Computed values

Compound	Symmetry	Method	Result	experiment
Ag₂AlBS₄	I4̄, No. 82	r2SCAN meta-GGA	lattice dilation term of the bandgap temperature coefficient at 300 K -0.04 meV/K; band gap shift due to zero-point lattice expansion -26 meV; thermal expansion contribution to the band gap renormalization at 300 K (including zero-point expansion) -27 meV	-
chalcopyrite InAlAs2	I-42d	r2SCAN meta-GGA	fixed-lattice el-ph contribution to dE_g/dT at 300 K -0.34 meV/K; electron-phonon zero-point renormalization of the band gap (fixed lattice) -47 meV; electron-phonon renormalization of the band gap at 300 K (fixed lattice) -122 meV	-
zircon-type scandium orthophosphate	I4₁/amd, No. 141	r2SCAN meta-GGA	slope of Eg(T) at T = 300 K -0.68 meV/K; zero-point motion correction to the bandgap -765 meV; vibrational correction to the energy gap at 300 K including zero-point motion -861 meV; change in band gap from 0 to 300 K -96 meV; average electronic dielectric constant 3.50	-
Sc2Se3	Fddd	r2SCAN meta-GGA	fixed-lattice el-ph contribution to dE_g/dT at 300 K -0.11 meV/K; electron-phonon zero-point renormalization of the band gap (fixed lattice) -69 meV; electron-phonon renormalization of the band gap at 300 K (fixed lattice) -83 meV	-
zinc-blende gallium(III) phosphide	-	r2SCAN meta-GGA	slope of Eg(T) at T = 300 K -0.31 meV/K; zero-point motion correction to the bandgap -60 meV; vibrational correction to the energy gap at 300 K including zero-point motion -123 meV; change in band gap from 0 to 300 K -63 meV; average electronic dielectric constant 9.40	electronic permittivity 9.1 (300 K)
high-temperature clinoenstatite (magnesium metasilicate)	-	r2SCAN meta-GGA	lattice dilation term of the bandgap temperature coefficient at 300 K -0.08 meV/K; band gap shift due to zero-point lattice expansion -44 meV; thermal expansion contribution to the band gap renormalization at 300 K (including zero-point expansion) -54 meV	-
Sr3Al4O9	P-1	r2SCAN meta-GGA	lattice dilation term of the bandgap temperature coefficient at 300 K -0.15 meV/K; band gap shift due to zero-point lattice expansion -34 meV; thermal expansion contribution to the band gap renormalization at 300 K (including zero-point expansion) -62 meV	-
MgZnSe₂	Pmc2₁, No. 26	r2SCAN meta-GGA	slope of Eg(T) at T = 300 K -0.66 meV/K; zero-point motion correction to the bandgap -121 meV; vibrational correction to the energy gap at 300 K including zero-point motion -261 meV; change in band gap from 0 to 300 K -140 meV; average electronic dielectric constant 5.20	-